crystal & case & experiment & functional & remark & result \\
\hline
chromium(100) (Im$\bar{3}$m) on Ba$_2$NF(10$\bar{1}$4) (R$\bar{3}$m) & - & - & r²SCAN+rVV10 with HSE06 band edges & this method failed a lab check: a barrier's change between two metals on one substrate & n-type barrier height 0.03 eV; p-type barrier height 1.81 eV \\
c-BN(001)/C$_{49}$-TiSi$_2$ interface & - & - & r²SCAN with HSE06 band edges & this method failed its lab check & n-type barrier height 3.48 eV; p-type barrier height 2.31 eV \\
4H-SiC(000$\bar{1}$)/LaRh$_2$ interface & - & - & r²SCAN with HSE06 band edges & this method failed its lab check & n-type barrier height 1.23 eV; p-type barrier height 1.91 eV \\
CdZnTe$_2$(110)/MoPt$_2$Si$_3$ interface & - & - & r²SCAN with HSE06 band edges & this method failed its lab check & n-type barrier height 0.70 eV; p-type barrier height 0.77 eV \\
type-A CoSi$_2$ contact on Si(111), CoSi$_2$(111)∥Si(111), with As dopant atoms on interfacial Si sites & 1.95×10¹⁴ per cm² & - & r²SCAN & an idealized interface; this method failed its lab check & barrier height for electrons (Φ$_B$,n) 0.12 eV; Schottky barrier height for holes 0.65 eV \\
single-layer titanium trisulfide in contact with dicalcium nitride & - & - & r²SCAN+rVV10 with HSE06 band edges & the sheet didn't stay whole; this method failed a lab check: a barrier's change between two contacts, against spectra & n-type barrier height 0.197 eV; p-type barrier height 0.918 eV \\
iridium(110) (Fm$\bar{3}$m) on germanium selenide (100) (Pnma) & - & - & r²SCAN+rVV10 with HSE06 band edges & this method failed a lab check: a barrier's change between two metals on one substrate & n-type barrier height 0.56 eV; p-type barrier height 0.77 eV \\
R-3m Sb(0001) on Fd-3m Si(111) & - & Sb on Si: Schottky barrier for electrons 0.3 eV (100 to 200 K, n-type, polycrystalline contact, (111) and (100) faces, C-V), Schottky barrier for holes 0.73 eV (p-type, polycrystalline contact) & r²SCAN+rVV10 with HSE06 band edges & this method failed a lab check: a barrier's change between two metals on one substrate & n-type barrier height 0.63 eV; p-type barrier height 0.48 eV \\